First-principles data

SiH2Cl2 on copper (100) covered by half a monolayer of Cl in fourfold hollow sites (c(2×2) overlayer), molecular adsorbate, areal density 0.99 nm⁻² | r2SCAN+rVV10 | net Bader charge of the adsorbate: 0.00 e | adsorbate-induced work function change: -0.26 eV
MoCp(CO)2(NO) adsorbed on Mo(321) precovered with 10.8 H per nm², cell cross-section 1.67 nm^2 | rev-vdW-DF2 (remark: an adsorbed state may be short-lived) | net Bader charge of the adsorbate: -3.21 e | change in work function due to adsorption: -0.67 eV | highest unscaled harmonic adsorbate frequency ω_max: 3158 1/cm
Al(CH3CH(CH2)CH3)3 adsorbed on Al-terminated RuAl(100) precovered with 1.9 tmm per nm², 1.61 nm² cell, tmm: trimethylenemethane | rev-vdW-DF2 | net Bader charge of the adsorbate: -0.09 e | change in work function due to adsorption: -0.29 eV | highest unscaled harmonic adsorbate frequency ω_max: 3005 1/cm
N on hfac-precovered Ru(0001) (1.3 hfac nm⁻²), 1.59 nm² cell, hfac: hexafluoroacetylacetonate | rev-vdW-DF2 | net Bader charge of the adsorbate: -0.86 e | change in work function due to adsorption: 0.02 eV | highest unscaled harmonic adsorbate frequency ω_max: 549 1/cm
Ru(CO)4 adsorbed on Ru/Si-terminated CsCl-type RuSi(110) precovered with 4.1 CO per nm², cell cross-section 0.97 nm^2 | rev-vdW-DF2 (remark: it may split as it lands) | net Bader charge of the adsorbate: -0.47 e | change in work function due to adsorption: 0.21 eV | highest unscaled harmonic adsorbate frequency ω_max: 2030 1/cm
SiCl3/Si-terminated Mo3Si(110) with an N precoverage of 11.8 nm⁻², cell cross-section 1.35 nm^2 | rev-vdW-DF2 (remark: the surface itself rearranges; the layer rearranges into a lower form than its reference; may include a further rebuilding of the surface) | net Bader charge of the adsorbate: -0.21 e | change in work function due to adsorption: 0.23 eV | highest unscaled harmonic adsorbate frequency ω_max: 554 1/cm
GaMe3 adsorbed on chlorinated α-Al2O3(0001), with 5.1 terminal Cl and 5.1 bridging OH per nm², molecular adsorbate, areal density 0.73 nm⁻² | r2SCAN+rVV10 | net Bader charge of the adsorbate: 0.03 e | vacuum level shift upon adsorption: -0.35 eV
Si2Cl6 on NiSi(111) (Ni/Si termination) precovered by 1,4-diisopropyl-1,4-diazabutadiene at 0.6 per nm², 1.54 nm² cell, iPr-dad: 1,4-diisopropyl-1,4-diazabutadiene | rev-vdW-DF2 | net Bader charge of the adsorbate: -0.10 e | change in work function due to adsorption: 0.14 eV | highest unscaled harmonic adsorbate frequency ω_max: 579 1/cm
SiHMe3 adsorbed on fluorinated anatase TiO2(101), with 5.2 terminal F and 5.2 bridging F per nm², molecular adsorbate, areal density 0.86 nm⁻² | r2SCAN+rVV10 (remark: at best metastable, as a reacted form is lower in r2SCAN+rVV10) | net Bader charge of the adsorbate: 0.05 e | vacuum level shift upon adsorption: -0.28 eV
Cu(hfac)(vtms) adsorbed on Al-terminated θ-CuAl2(001) precovered with 5.5 C2H5 per nm², 1.83 nm² cell, hfac: hexafluoroacetylacetonate, vtms: vinyltrimethylsilane, SiC5H12 | rev-vdW-DF2 (remark: the surface itself rearranges; it may split as it lands) | net Bader charge of the adsorbate: -0.03 e | change in work function due to adsorption: 0.03 eV | highest unscaled harmonic adsorbate frequency ω_max: 3147 1/cm
TaI5 adsorbate on the aluminum-terminated (110) face of Al3Ta already covered by 17.2 additional aluminum atoms per square nanometer, cell cross-section 1.4 nm^2 | rev-vdW-DF2 (remark: the surface itself rearranges) | net Bader charge of the adsorbate: -1.66 e | change in work function due to adsorption: 0.63 eV | highest unscaled harmonic adsorbate frequency ω_max: 168 1/cm
CoCp2 adsorbed on bare In0.5Ga0.5As(110), molecular adsorbate, areal density 0.69 nm⁻² | r2SCAN+rVV10 (remark: the alloy is an ordered stand-in) | net Bader charge of the adsorbate: 0.14 e | vacuum level shift upon adsorption: -0.95 eV | absolute Hirshfeld spin moment of the adsorbate: 0.86 μ_B
HNMe2 adsorbed on GaN(10-10), with one OH on each top Ga and one H on each top N, coverage 1.01 per nm², intact | r2SCAN+rVV10 | net Bader charge of the adsorbate: 0.06 e | vacuum level shift upon adsorption: -0.40 eV
Zr(cyclo[C(CH3)CHCCHCH])(MeCp) adsorbed on Al-terminated D023-ZrAl3(110) | rev-vdW-DF2 (remark: an adsorbate's ring lies on the surface, and has nearly left its metal) | net Bader charge of the adsorbate: -0.48 e | ΔWF on adsorption, 2.45 nm² per adsorbate: -0.32 eV | highest unscaled harmonic adsorbate frequency ω_max: 3143 1/cm
RuO4 adsorbed on hydroxylated monoclinic HfO2(001), with 7.6 bridging OH per nm², coverage 0.95 per nm², intact | r2SCAN+rVV10 | net Bader charge of the adsorbate: -0.09 e | vacuum level shift upon adsorption: -0.07 eV
Ir(acac)3 adsorbed on Ir(111) precovered with 3.7 CH3 per nm², 1.61 nm² cell, acac: acetylacetonate | rev-vdW-DF2 | net Bader charge of the adsorbate: -0.50 e | change in work function due to adsorption: -1.45 eV | highest unscaled harmonic adsorbate frequency ω_max: 3112 1/cm